Ca6SO2F6 (space group P-31m) by SevenNet-l3i5+D3(BJ) (machine-learned potential) => volume 14.7 Å³ per atom
NbW3S2Se6 (space group P-6m2) by GFN1-xTB (tight binding) => volume 18.1 Å³ per atom